With rev-vdW-DF2, we obtain for the band of the antisymmetric Hf-O stretch of O bonded to two Hf (mixed with the skeletal bend at Hf bonded to seven O; one mode per cell) at the reacting site before the step (O)2HfCl2* + H2O → (O)2HfCl(OH)* + HCl (earlier: HfCl4 binds at O-H and loses Cl as HCl, then the grafted group loses Cl as HCl to another O-H) on hydroxylated monoclinic HfO2(-111), with 2.3 terminal OH and 2.3 bridging OH per nm² (1.3 nm² cell) (remark: such values missed their lab check in r2SCAN+rVV10) an ω$_{harm}$ of 746 cm⁻¹.
With PBEsol at r2SCAN's lattice, we obtain for a complex of a vanadium-for-silicon substitution and an interstitial hydrogen atom in 4H-CSi (P6$_3$mc) (4H polytype, charge 0, Cs symmetry, local vibrational mode: the 3rd highest of 3, in a phonon gap) (remark: its lab check passed, but had no case like this) a harmonic vibrational wavenumber of 643 cm⁻¹.
With PBEsol, we obtain for the band of the Si-H stretch of SiH bonded to C and two Si (one mode per cell) at the reacting site after the step SiH2Cl2(g) → SiHCl2* + H* (at the two atoms of one dimer (bare Si and bare C)) on clean Si(001)-(2×1) surface (2.4 nm² surface cell) (remark: the product may have lower forms) an ω$_{harm}$ of 2098 cm⁻¹.
With rev-vdW-DF2, we obtain for the band of the antisymmetric P-H stretch of PH2 bonded to P (one mode per cell) at the reacting site after the step PH3(g) + H* → PH2* + H2(g) (at a surface P atom; with one H on each dimer) on H-covered In0.5Ga0.5P(001)-2×2 (1.3 nm² cell) (remark: the product may have lower forms) an ω$_{harm}$ of 2291 cm⁻¹.